First-principles data

When monoclinic fergusonite lutetium niobate is calculated with r2SCAN+D3(BJ)-ATM, the mean electronic relative permittivity is 4.621 and the long-wavelength refractive index (mean over directions) is 2.150.
We ran r²SCAN on CsSrTlI6 (P312) (on the lattice of CsSrInI6) (remark: doubtful) and found that its mean electronic relative permittivity is 3.578 and its long-wavelength refractive index (mean over directions) is 1.892.
When CsK2InCl6 (R3) (-2% biaxial strain in the (0001) plane) is calculated with SG4, the mean electronic relative permittivity is 2.507, the long-wavelength refractive index (mean over directions) is 1.583 and the birefringence (extraordinary less ordinary index) is 0.000.
When ZnSiSb2 (Pna21) is calculated with r²SCAN (remark: doubtful), the mean electronic relative permittivity is 13.40 and the long-wavelength refractive index (mean over directions) is 3.660.
We ran r2SCAN+D3(BJ) on Mg6HfO8 (Fm-3m) and found that its mean electronic relative permittivity is 3.154, its long-wavelength refractive index (mean over directions) is 1.776 and its birefringence (extraordinary less ordinary index) is 0.000.
When Y2BiSbS6 (Pm) is calculated with AK13, the mean electronic relative permittivity is 7.588 and the long-wavelength refractive index (mean over directions) is 2.755.
We ran r2SCAN+D4 on RbSrTlCl6 (P312) and found that its mean electronic relative permittivity is 2.648, its long-wavelength refractive index (mean over directions) is 1.627 and its birefringence (extraordinary less ordinary index) is -0.068.
We ran GGA-PBEsol on AlGa3SiO8 (Cm) and found that its mean electronic relative permittivity is 3.606 and its long-wavelength refractive index (mean over directions) is 1.899.
We ran GGA-PBEsol on MgZrIrIn (F-43m) (-1.5% uniaxial strain along [110]) (remark: doubtful) and found that its mean electronic relative permittivity is 20.32 and its long-wavelength refractive index (mean over directions) is 4.508.
When CsRb2TaPo4 (I-42m) is calculated with GGA-PBEsol (remark: doubtful), the mean electronic relative permittivity is 5.887 and the long-wavelength refractive index (mean over directions) is 2.426.
We ran r2SCAN+D4 on SrAgPO4 (Cmcm) and found that its mean electronic relative permittivity is 3.183 and its long-wavelength refractive index (mean over directions) is 1.784.
When Ca3NSb (P63/mmc) is calculated with GGA-PBEsol (remark: doubtful), the mean electronic relative permittivity is 10.00 and the long-wavelength refractive index (mean over directions) is 3.163.
When InAl4As3Sb2 (Imm2) is calculated with GGA-PBEsol (remark: doubtful), the mean electronic relative permittivity is 11.90 and the long-wavelength refractive index (mean over directions) is 3.450.
We ran GGA-PBEsol on InGa3Al4N8 (R3m) (remark: doubtful) and found that its mean electronic relative permittivity is 5.543 and its long-wavelength refractive index (mean over directions) is 2.354.
We ran r²SCAN on Pb3S2I2 (C2/m) and found that its mean electronic relative permittivity is 7.354 and its long-wavelength refractive index (mean over directions) is 2.712.
We ran GGA-PBEsol on Cu2MgSiSeSTe2 (Cm) (remark: doubtful) and found that its mean electronic relative permittivity is 9.628 and its long-wavelength refractive index (mean over directions) is 3.103.